First-principles data

| Crystal | Case | Theory | Remark | Gallium-69 contact hyperfine constant [MHz] | Dipolar hyperfine coupling T(⁶⁹Ga) (A∥ = A$_{iso}$ + 2T) [MHz] |
|---|---|---|---|---|---|
| β-gallium(III) oxide | nitrogen substituting for oxygen complexed with zinc substituting for gallium (N$_{\mathrm{O}}$–Zn$_{\mathrm{Ga}}$), charge +3, spin 1/2, on the Ga site with 4 O at a mean 1.84 Å and the O site with 3 Ga at a mean 1.91 Å, about Cs symmetry, nucleus: Ga with 6 O at 1.86 to 2.25 Å, 2.62 Å from the atom with the most spin | r²SCAN on HSE06 geometries | the isotropic part lacks core polarization; in a test radical the isotropic part was over 25% off the all-electron value | 48.2 | 2.87 |